Computed values

We ran rev-vdW-DF2 on SiH2Cl adsorbed on Si-terminated C49-TiSi2(021) (axes a < c < b) and found that its nearest-neighbor distance from adsorbate Si to surface Si is 2.30 Å, its shortest interfacial Si–Ti bond, adsorbate Si to surface Ti is 2.88 Å, its shortest interfacial H–Ti bond, adsorbate H to surface Ti is 1.97 Å, its max. Si-H bond length (adsorbate) is 1.56 Å and its intramolecular Si–Cl bond length of the adsorbed species is 2.07 Å.